DFT results

| Crystal | Case | Theory | Remark | Harmonic wavenumber [cm-1] |
|---|---|---|---|---|
| α-cristobalite SiO2(101) with 4.9 single silanols per nm² | loss peak (mostly the antisymmetric C-H stretch of CH3 bonded to Si) in the infrared difference spectrum (after less before, reacting groups only, field normal to the surface, 20 cm-1 line width) of the step O-SiMe3* + AlMe3 → O-AlMe2* + SiMe4 (earlier: SiMe3(NMe2) binds at O-H and loses NMe2 as HNMe2), 1.6 nm² cell | r2SCAN+rVV10 | such values missed their lab check in r2SCAN+rVV10; the product may have lower forms | 3097 |
| bare silicon (001) surface with a 2×1 reconstruction | band of the rock of GeH2 bonded to two Ge (mixed with the wag of H bonded to Ge and Si; one mode per cell) at the reacting site after the step Ge2H6(g) → Ge2H5* + H* (at the two atoms of one dimer (bare Ge and bare Ge)), 2.4 nm² cell | rev-vdW-DF2 | the product may have lower forms | 321 |